DFT results

Si-N acid hydrolysis of Si(OSiH3)2(NH2)-NHSiH3 (SiON cluster model) by H3O⁺(aq), 3 extra explicit H2O, [etchant] = 1 M, associative pathway by PBE0-D3(BJ)/SMD//B3LYP-D4 (remark: this method missed its lab check; ωB97M-V's Si-N barriers are far below those from measured etch rates) -> ΔG‡ at 25 °C (maximum rise in G from the reactants or any prior minimum) 32.8 kJ mol⁻¹, log₁₀(k_TST/s⁻¹) per bond (25 °C, [etchant] = 1 M) 7.0
Si–N bond cleavage in SiF3-N(SiH3)2 (a silicon nitride cluster model) by OH⁻ with N(CH3)4⁺ in aqueous solution, explicit solvation by 3 extra waters, 1 molar etchant in preassociated form, associative channel, distinct from the lowest channel identified by r2SCAN-D4/SMD//B3LYP-D4 (remark: this method missed its lab check; rough, as a constrained structure stands in for a saddle; ωB97M-V's Si-N barriers are far below those from measured etch rates) -> ΔG‡ at 25 °C (maximum rise in G from the reactants or any prior minimum) 71.7 kJ mol⁻¹
HF-promoted aqueous hydrolysis of SiH3-F at the Si-F bond, 3 additional explicit H₂O, etchant at 1 mol L⁻¹, alternative pathway (associative) rather than the lowest found by ωB97M-V/SMD//B3LYP-D4 (remark: this method missed its lab check) -> ΔG‡ at 25 °C (maximum rise in G from the reactants or any prior minimum) 67.6 kJ mol⁻¹
H3PO4-assisted aqueous reaction Si(NHSiH3)(OSiH3)(OH)-OSiH3 + H2O (Si–O cleavage, Si oxynitride cluster model), 3 additional explicit H₂O, etchant at 1 mol L⁻¹, alternative pathway (associative) rather than the lowest found by ωB97M-V/SMD//B3LYP-D4 (remark: this method missed its lab check) -> ΔG‡ at 25 °C (maximum rise in G from the reactants or any prior minimum) 87.4 kJ mol⁻¹
etch reaction in which H2SO4 in water breaks the Zn-O bond of Zn(OH)(H2O)2-OZn(OH)(H2O)2 (a cluster mimicking IGZO, ITO or another oxide of In, Ga, Zn or Sn), 3 additional explicit water molecules, 1 M preassociated etchant, incoming ligand binds to the metal first by PBE0-D3(BJ)/SMD//B3LYP-D4 (remark: this method missed its lab check; the metal has fewer neighbors than in many solids, so may react far more easily than its film; the metal may hold too few waters; ωB97M-V's barriers on metals are below measured ones; forms with a further bridge, which can be much lower, were left out) -> ΔG‡ at 25 °C (maximum rise in G from the reactants or any prior minimum) 31.8 kJ mol⁻¹, log10 of the per-bond transition state theory rate in s⁻¹ at 25 °C with 1 M preformed etchant complex 7.2
Ge–Si oxidation by HO2⁻(aq) in SiGe modeled as the Ge(SiH3)(OH)2-SiH3 cluster, 2 extra explicit H2O, [etchant] = 1 M, multistep oxidation, not the lowest path found by LC-ωPBE-D3(BJ)/SMD//B3LYP-D4 (remark: this method missed its lab check; rough, as a constrained structure stands in for a saddle; ωB97M-V's barriers for Ge and SiGe are far above those from measured etch rates) -> ΔG‡ at 25 °C (maximum rise in G from the reactants or any prior minimum) 71.7 kJ mol⁻¹
the aqueous cleavage of the Si-O bond of Si(OSiH3)F2-OSiH3 (a cluster model of SiO2) by water (helped by acetic acid), 3 further explicit waters, etchant at 1 mol/L, associative path by ωB97M-V/C-PCM//B3LYP-D4 (remark: this method missed its lab check) -> ΔG‡ at 25 °C (maximum rise in G from the reactants or any prior minimum) 57.1 kJ mol⁻¹, log₁₀(k_TST/s⁻¹) per bond (25 °C, [etchant] = 1 M) 2.8
H3O⁺-assisted cleavage of the Sc–O bond by HF in water for the ScF2(H2O)-OSc(OH)2(H2O) cluster model of Sc2O3, microsolvated by 3 additional waters, etchant at 1 mol L⁻¹ with its components already associated, alternative to the lowest-energy path found, new group first adds to the metal by r2SCAN-D4/SMD//B3LYP-D4 (remark: this method missed its lab check; the metal has fewer neighbors than in many solids, so may react far more easily than its film; the metal may hold too few waters; ωB97M-V's barriers on metals are below measured ones; forms with a further bridge, which can be much lower, were left out) -> ΔG‡ at 25 °C (maximum rise in G from the reactants or any prior minimum) 40.0 kJ mol⁻¹